Relaxed structures from a DFT study of acetylacetone (enol) adsorbed on diamond(111), with one H on each top C atom

They can include metastable forms and reference structures, such as a clean host or a free molecule. Learned potentials proposed many of the starting structures, and made any amorphous part.

A slab (C101H40O2), relaxed in r2SCAN+rVV10 with the first 48 atoms held:
143
Lattice="10.0616 0 0 -5.0308 8.7136 0 0 0 28" pbc="T T F"
H 1.258 0.726 5
H 3.773 0.726 5
H 6.288 0.726 5
H 8.804 0.726 5
H 0 2.905 5
H 2.515 2.905 5
H 5.031 2.905 5
H 7.546 2.905 5
H -1.258 5.083 5
H 1.258 5.083 5
H 3.773 5.083 5
H 6.288 5.083 5
H -2.515 7.261 5
H 0 7.261 5
H 2.515 7.261 5
H 5.031 7.261 5
C 1.258 0.726 6.101
C 3.773 0.726 6.101
C 6.288 0.726 6.101
C 8.804 0.726 6.101
C 0 2.905 6.101
C 2.515 2.905 6.101
C 5.031 2.905 6.101
C 7.546 2.905 6.101
C -1.258 5.083 6.101
C 1.258 5.083 6.101
C 3.773 5.083 6.101
C 6.288 5.083 6.101
C -2.515 7.261 6.101
C 0 7.261 6.101
C 2.515 7.261 6.101
C 5.031 7.261 6.101
C 0 0 6.615
C 2.515 0 6.615
C 5.031 0 6.615
C 7.546 0 6.615
C -1.258 2.178 6.615
C 1.258 2.178 6.615
C 3.773 2.178 6.615
C 6.288 2.178 6.615
C -2.515 4.357 6.615
C 0 4.357 6.615
C 2.515 4.357 6.615
C 5.031 4.357 6.615
C -3.773 6.535 6.615
C -1.258 6.535 6.615
C 1.258 6.535 6.615
C 3.773 6.535 6.615
C 0 0 8.155
C 2.515 0 8.155
C 5.031 0 8.156
C 7.546 0 8.155
C -1.258 2.178 8.155
C 1.258 2.178 8.155
C 3.773 2.178 8.155
C 6.288 2.179 8.155
C -2.516 4.357 8.155
C 0 4.357 8.155
C 2.515 4.357 8.155
C 5.031 4.357 8.155
C -3.773 6.535 8.155
C -1.258 6.535 8.156
C 1.258 6.535 8.155
C 3.773 6.535 8.155
C 0 1.452 8.667
C 2.515 1.452 8.668
C 5.031 1.452 8.668
C 7.546 1.452 8.667
C -1.258 3.631 8.667
C 1.258 3.631 8.668
C 3.773 3.631 8.668
C 6.288 3.631 8.668
C -2.516 5.809 8.668
C 0 5.809 8.668
C 2.515 5.809 8.668
C 5.031 5.809 8.668
C -3.773 7.987 8.668
C -1.258 7.987 8.668
C 1.257 7.987 8.668
C 3.773 7.987 8.668
C 0 1.452 10.214
C 2.516 1.452 10.215
C 5.03 1.453 10.216
C 7.546 1.453 10.215
C -1.258 3.631 10.215
C 1.258 3.631 10.215
C 3.774 3.631 10.214
C 6.288 3.631 10.216
C -2.516 5.809 10.216
C 0 5.809 10.215
C 2.516 5.809 10.214
C 5.031 5.809 10.214
C -3.773 7.987 10.215
C -1.258 7.987 10.216
C 1.258 7.987 10.215
C 3.773 7.987 10.215
C 1.258 0.726 10.701
C 3.773 0.726 10.703
C 6.288 0.726 10.702
C 8.804 0.726 10.7
C -0.001 2.904 10.7
C 2.516 2.905 10.701
C 5.031 2.905 10.704
C 7.546 2.905 10.702
C -1.258 5.083 10.702
C 1.258 5.083 10.702
C 3.773 5.083 10.702
C 6.288 5.083 10.705
C -2.516 7.261 10.704
C 0 7.261 10.702
C 2.515 7.261 10.701
C 5.031 7.261 10.702
H 1.258 0.726 11.807
H 3.772 0.728 11.808
H 6.288 0.727 11.807
H 8.804 0.729 11.804
H -0.006 2.903 11.804
H 2.525 2.904 11.805
H 5.027 2.906 11.807
H 7.545 2.905 11.807
H -1.259 5.083 11.807
H 1.259 5.087 11.806
H 3.775 5.083 11.804
H 6.284 5.087 11.808
H -2.519 7.26 11.808
H 0.001 7.261 11.807
H 2.513 7.258 11.806
H 5.036 7.254 11.805
H 1.237 3.027 13.765
H 4.813 8.434 13.986
H 3.029 8.528 14.101
O 3.654 3.807 14.326
H 4.41 4.504 14.261
O 4.94 5.92 14.253
C 3.873 6.562 14.396
C 2.56 4.525 14.466
C 2.613 5.898 14.495
C 3.929 8.059 14.501
C 1.311 3.733 14.595
H 0.43 4.372 14.609
H 1.7 6.468 14.6
H 1.346 3.143 15.515
H 4.008 8.332 15.557

A slab (C101H40O2), relaxed in r2SCAN+rVV10 with the first 48 atoms held:
143
Lattice="10.0616 0 0 -5.0308 8.7136 0 0 0 28" pbc="T T F"
H 1.258 0.726 5
H 3.773 0.726 5
H 6.288 0.726 5
H 8.804 0.726 5
H 0 2.905 5
H 2.515 2.905 5
H 5.031 2.905 5
H 7.546 2.905 5
H -1.258 5.083 5
H 1.258 5.083 5
H 3.773 5.083 5
H 6.288 5.083 5
H -2.515 7.261 5
H 0 7.261 5
H 2.515 7.261 5
H 5.031 7.261 5
C 1.258 0.726 6.101
C 3.773 0.726 6.101
C 6.288 0.726 6.101
C 8.804 0.726 6.101
C 0 2.905 6.101
C 2.515 2.905 6.101
C 5.031 2.905 6.101
C 7.546 2.905 6.101
C -1.258 5.083 6.101
C 1.258 5.083 6.101
C 3.773 5.083 6.101
C 6.288 5.083 6.101
C -2.515 7.261 6.101
C 0 7.261 6.101
C 2.515 7.261 6.101
C 5.031 7.261 6.101
C 0 0 6.615
C 2.515 0 6.615
C 5.031 0 6.615
C 7.546 0 6.615
C -1.258 2.178 6.615
C 1.258 2.178 6.615
C 3.773 2.178 6.615
C 6.288 2.178 6.615
C -2.515 4.357 6.615
C 0 4.357 6.615
C 2.515 4.357 6.615
C 5.031 4.357 6.615
C -3.773 6.535 6.615
C -1.258 6.535 6.615
C 1.258 6.535 6.615
C 3.773 6.535 6.615
C 0 0 8.155
C 2.515 0 8.155
C 5.031 0 8.155
C 7.546 0 8.155
C -1.258 2.178 8.155
C 1.258 2.178 8.155
C 3.773 2.178 8.155
C 6.288 2.178 8.155
C -2.515 4.357 8.155
C 0 4.357 8.155
C 2.515 4.357 8.155
C 5.031 4.357 8.155
C -3.773 6.535 8.155
C -1.258 6.535 8.155
C 1.258 6.535 8.155
C 3.773 6.535 8.155
C 0 1.452 8.668
C 2.515 1.452 8.668
C 5.031 1.452 8.667
C 7.546 1.452 8.668
C -1.258 3.631 8.667
C 1.258 3.631 8.668
C 3.773 3.631 8.667
C 6.288 3.631 8.667
C -2.515 5.809 8.667
C 0 5.809 8.667
C 2.515 5.809 8.668
C 5.03 5.809 8.667
C -3.773 7.988 8.667
C -1.258 7.987 8.667
C 1.258 7.987 8.667
C 3.773 7.987 8.668
C -0.001 1.452 10.216
C 2.515 1.452 10.215
C 5.031 1.452 10.214
C 7.546 1.452 10.214
C -1.258 3.63 10.215
C 1.257 3.631 10.216
C 3.773 3.631 10.215
C 6.289 3.63 10.215
C -2.515 5.809 10.214
C 0 5.809 10.214
C 2.515 5.809 10.216
C 5.03 5.809 10.215
C -3.774 7.988 10.215
C -1.257 7.987 10.215
C 1.258 7.988 10.214
C 3.772 7.988 10.216
C 1.257 0.726 10.702
C 3.773 0.726 10.702
C 6.289 0.726 10.702
C 8.803 0.726 10.704
C 0 2.904 10.703
C 2.515 2.904 10.702
C 5.031 2.904 10.701
C 7.546 2.904 10.702
C -1.258 5.083 10.701
C 1.258 5.083 10.703
C 3.773 5.083 10.702
C 6.288 5.083 10.7
C -2.516 7.261 10.7
C 0.001 7.261 10.701
C 2.515 7.262 10.703
C 5.03 7.261 10.702
H 1.257 0.726 11.807
H 3.775 0.73 11.806
H 6.291 0.726 11.804
H 8.8 0.73 11.808
H -0.004 2.903 11.808
H 2.516 2.904 11.807
H 5.029 2.901 11.805
H 7.552 2.898 11.804
H -1.257 5.082 11.806
H 1.257 5.085 11.807
H 3.772 5.083 11.807
H 6.289 5.086 11.804
H -2.521 7.261 11.804
H 0.01 7.26 11.804
H 2.512 7.263 11.807
H 5.03 7.262 11.807
H -1.218 7.321 13.767
H 7.349 4.05 14.023
H 5.562 4.125 14.08
O 7.489 1.537 14.247
H 6.974 0.116 14.254
O 1.195 8.124 14.321
C 6.415 2.167 14.398
C 5.125 0.116 14.468
C 5.163 1.489 14.501
C 6.454 3.664 14.508
H 4.245 2.049 14.613
C -1.146 8.024 14.6
H -2.033 8.654 14.622
H -1.099 7.431 15.516
H 6.492 3.936 15.567

A slab (C101H40O2), relaxed in r2SCAN+rVV10 with the first 48 atoms held:
143
Lattice="10.0616 0 0 -5.0308 8.7136 0 0 0 28" pbc="T T F"
H 1.258 0.726 5
H 3.773 0.726 5
H 6.288 0.726 5
H 8.804 0.726 5
H 0 2.905 5
H 2.515 2.905 5
H 5.031 2.905 5
H 7.546 2.905 5
H -1.258 5.083 5
H 1.258 5.083 5
H 3.773 5.083 5
H 6.288 5.083 5
H -2.515 7.261 5
H 0 7.261 5
H 2.515 7.261 5
H 5.031 7.261 5
C 1.258 0.726 6.101
C 3.773 0.726 6.101
C 6.288 0.726 6.101
C 8.804 0.726 6.101
C 0 2.905 6.101
C 2.515 2.905 6.101
C 5.031 2.905 6.101
C 7.546 2.905 6.101
C -1.258 5.083 6.101
C 1.258 5.083 6.101
C 3.773 5.083 6.101
C 6.288 5.083 6.101
C -2.515 7.261 6.101
C 0 7.261 6.101
C 2.515 7.261 6.101
C 5.031 7.261 6.101
C 0 0 6.615
C 2.515 0 6.615
C 5.031 0 6.615
C 7.546 0 6.615
C -1.258 2.178 6.615
C 1.258 2.178 6.615
C 3.773 2.178 6.615
C 6.288 2.178 6.615
C -2.515 4.357 6.615
C 0 4.357 6.615
C 2.515 4.357 6.615
C 5.031 4.357 6.615
C -3.773 6.535 6.615
C -1.258 6.535 6.615
C 1.258 6.535 6.615
C 3.773 6.535 6.615
C 0 0 8.155
C 2.515 0 8.155
C 5.031 0 8.156
C 7.546 0 8.155
C -1.258 2.178 8.155
C 1.258 2.178 8.155
C 3.773 2.178 8.156
C 6.288 2.178 8.156
C -2.515 4.357 8.156
C 0 4.357 8.156
C 2.515 4.357 8.156
C 5.031 4.357 8.156
C -3.773 6.535 8.156
C -1.258 6.535 8.156
C 1.258 6.535 8.156
C 3.773 6.535 8.156
C 0 1.452 8.668
C 2.515 1.452 8.668
C 5.031 1.452 8.668
C 7.546 1.452 8.668
C -1.258 3.631 8.668
C 1.258 3.631 8.668
C 3.773 3.631 8.668
C 6.288 3.631 8.668
C -2.516 5.809 8.668
C 0 5.809 8.668
C 2.515 5.809 8.668
C 5.031 5.809 8.668
C -3.773 7.987 8.668
C -1.258 7.987 8.668
C 1.257 7.987 8.668
C 3.773 7.987 8.668
C 0 1.453 10.214
C 2.515 1.453 10.214
C 5.03 1.452 10.215
C 7.546 1.453 10.215
C -1.258 3.63 10.216
C 1.258 3.63 10.216
C 3.772 3.63 10.216
C 6.288 3.63 10.217
C -2.516 5.809 10.216
C 0 5.809 10.216
C 2.515 5.809 10.215
C 5.03 5.809 10.216
C -3.774 7.988 10.215
C -1.258 7.988 10.216
C 1.257 7.987 10.215
C 3.773 7.988 10.215
C 1.257 0.727 10.702
C 3.772 0.727 10.703
C 6.288 0.726 10.701
C 8.804 0.727 10.701
C 0 2.904 10.704
C 2.515 2.904 10.705
C 5.03 2.904 10.704
C 7.546 2.905 10.703
C -1.258 5.083 10.702
C 1.257 5.082 10.703
C 3.773 5.083 10.703
C 6.288 5.083 10.703
C -2.516 7.262 10.702
C 0 7.261 10.701
C 2.515 7.261 10.701
C 5.031 7.261 10.702
H 1.257 0.729 11.804
H 3.769 0.734 11.806
H 6.287 0.728 11.807
H 8.809 0.735 11.803
H -0.001 2.901 11.807
H 2.516 2.899 11.808
H 5.028 2.903 11.808
H 7.548 2.903 11.808
H -1.258 5.082 11.808
H 1.258 5.082 11.807
H 3.773 5.082 11.808
H 6.288 5.084 11.808
H -2.521 7.262 11.806
H 0.002 7.26 11.806
H 2.514 7.258 11.806
H 5.034 7.262 11.807
H 3.022 8.593 13.783
H -0.543 8.634 14.031
H -1.44 7.088 14.101
O 2.447 1.393 14.242
H 0.973 1.725 14.245
O -0.024 1.477 14.313
C 2.399 0.15 14.403
C -0.025 0.171 14.471
C -1.35 8.091 14.52
C -3.879 8.175 14.51
H -3.903 7.101 14.631
H 3.71 7.189 14.636
C 3.659 8.275 14.612
H 3.191 8.637 15.53
H -1.1 7.987 15.58

A slab (C101H40O2), relaxed in r2SCAN+rVV10 with the first 48 atoms held:
143
Lattice="10.0616 0 0 -5.0308 8.7136 0 0 0 28" pbc="T T F"
H 1.258 0.726 5
H 3.773 0.726 5
H 6.288 0.726 5
H 8.804 0.726 5
H 0 2.905 5
H 2.515 2.905 5
H 5.031 2.905 5
H 7.546 2.905 5
H -1.258 5.083 5
H 1.258 5.083 5
H 3.773 5.083 5
H 6.288 5.083 5
H -2.515 7.261 5
H 0 7.261 5
H 2.515 7.261 5
H 5.031 7.261 5
C 1.258 0.726 6.101
C 3.773 0.726 6.101
C 6.288 0.726 6.101
C 8.804 0.726 6.101
C 0 2.905 6.101
C 2.515 2.905 6.101
C 5.031 2.905 6.101
C 7.546 2.905 6.101
C -1.258 5.083 6.101
C 1.258 5.083 6.101
C 3.773 5.083 6.101
C 6.288 5.083 6.101
C -2.515 7.261 6.101
C 0 7.261 6.101
C 2.515 7.261 6.101
C 5.031 7.261 6.101
C 0 0 6.615
C 2.515 0 6.615
C 5.031 0 6.615
C 7.546 0 6.615
C -1.258 2.178 6.615
C 1.258 2.178 6.615
C 3.773 2.178 6.615
C 6.288 2.178 6.615
C -2.515 4.357 6.615
C 0 4.357 6.615
C 2.515 4.357 6.615
C 5.031 4.357 6.615
C -3.773 6.535 6.615
C -1.258 6.535 6.615
C 1.258 6.535 6.615
C 3.773 6.535 6.615
C 0 0 8.155
C 2.515 0 8.155
C 5.031 0 8.155
C 7.546 0 8.155
C -1.258 2.178 8.155
C 1.258 2.178 8.155
C 3.773 2.178 8.155
C 6.288 2.178 8.155
C -2.515 4.357 8.156
C 0 4.357 8.155
C 2.515 4.357 8.155
C 5.031 4.357 8.155
C -3.773 6.535 8.156
C -1.258 6.535 8.155
C 1.258 6.535 8.155
C 3.773 6.535 8.155
C 0 1.452 8.668
C 2.515 1.452 8.668
C 5.031 1.452 8.668
C 7.546 1.452 8.667
C -1.258 3.631 8.668
C 1.258 3.631 8.668
C 3.773 3.631 8.667
C 6.289 3.631 8.668
C -2.516 5.809 8.668
C 0 5.809 8.668
C 2.515 5.809 8.668
C 5.031 5.809 8.668
C -3.773 7.987 8.668
C -1.258 7.987 8.668
C 1.258 7.987 8.667
C 3.773 7.987 8.667
C 0.001 1.452 10.216
C 2.515 1.452 10.214
C 5.03 1.452 10.215
C 7.547 1.452 10.215
C -1.257 3.631 10.216
C 1.257 3.63 10.214
C 3.772 3.63 10.214
C 6.288 3.631 10.215
C -2.515 5.809 10.216
C 0 5.809 10.215
C 2.515 5.809 10.215
C 5.031 5.809 10.215
C -3.773 7.988 10.216
C -1.258 7.988 10.215
C 1.257 7.987 10.214
C 3.774 7.988 10.215
C 1.258 0.726 10.705
C 3.772 0.726 10.701
C 6.289 0.726 10.7
C 8.804 0.726 10.702
C 0 2.904 10.703
C 2.515 2.904 10.702
C 5.031 2.905 10.701
C 7.546 2.905 10.702
C -1.258 5.083 10.703
C 1.257 5.082 10.702
C 3.773 5.083 10.702
C 6.288 5.083 10.702
C -2.515 7.262 10.703
C 0 7.261 10.701
C 2.516 7.262 10.699
C 5.031 7.261 10.702
H 1.263 0.728 11.808
H 3.766 0.725 11.804
H 6.29 0.723 11.805
H 8.805 0.726 11.807
H 0.003 2.907 11.807
H 2.513 2.903 11.804
H 5.028 2.908 11.806
H 7.547 2.905 11.807
H -1.255 5.082 11.808
H 1.252 5.076 11.805
H 3.776 5.079 11.806
H 6.287 5.082 11.807
H -2.516 7.265 11.808
H 0 7.261 11.806
H 2.517 7.268 11.804
H 5.031 7.263 11.807
H 2.097 6.147 13.76
H 5.581 1.519 14.048
H 4.49 0.101 14.084
O 2.369 1.454 14.241
H 1.505 2.696 14.241
O 1.36 3.714 14.307
C 3.502 1.968 14.402
C 4.704 1.075 14.521
C 3.67 3.382 14.506
C 2.57 4.206 14.463
H 4.656 3.808 14.626
C 2.628 5.684 14.595
H 3.654 6.046 14.62
H 2.113 5.988 15.51
H 4.935 0.937 15.581
